{"compound": "Cd3 F8 Mg1", "space_group": "No. 71", "method": "HSE06", "remark": "doubtful: it includes the strain energy of another functional's geometry", "ΔH_f [eV per atom]": -2.6}
{"compound": "La2 Mg1 Y1", "space_group": "No. 99", "method": "PBEsol", "ΔH_f [eV per atom]": 0.0}
{"compound": "Hf2 S4 Se2 Sn1", "space_group": "No. 8", "method": "PET-OMAD-S+D3(BJ) (machine-learned potential)", "ΔH_f [eV per atom]": -1.2}
{"compound": "Ca2 Mg3 Zn1", "space_group": "No. 166", "method": "LDA", "remark": "doubtful: it includes the strain energy of another functional's geometry", "ΔH_f [eV per atom]": -0.1}
{"compound": "Sr2LaTaO6", "space_group": "R-3", "method": "HSE06", "ΔH_f [eV per atom]": -3.2}
{"compound": "La1 Na1 Te2", "space_group": "No. 160", "method": "PBEsol", "ΔH_f [eV per atom]": -1.3}
{"compound": "Cd2 P3 Sb1 Si2", "space_group": "No. 5", "method": "SevenNet-l3i5 (machine-learned potential)", "ΔH_f [eV per atom]": -0.1}
{"compound": "Ag1 Ca1 Cu1 La1", "space_group": "No. 216", "method": "PET-OMat-S (machine-learned potential)", "ΔH_f [eV per atom]": -0.2}